Crystal	Case	Functional	Remark	Segregation energy at the most stable site, relative to a substitutional site in bulk Cu (negative = favorable segregation) [eV]
Sc at the Σ11 (113)[1-10] symmetric tilt grain boundary of fcc Cu	one impurity atom per 0.85 nm²	r²SCAN	this method missed its lab check	-0.36